Simulation summary

| crystal | case | theory | remark | isotropic hf interaction constant a of ⁶⁹Ga [MHz] | axial hyperfine coupling constant b of ⁶⁹Ga (with A∥ = a + 2b) [MHz] |
|---|---|---|---|---|---|
| GaN | Co at the Ga position, charge +1, spin 5/2, about C3v symmetry, nucleus: Ga with 4 N at 1.93 to 1.98 Å, 3.2 Å from the atom with the most spin, mean of 6 alike | PBEsol on HSE06 geometries | the isotropic part lacks core polarization | 1.55 | 1.84 |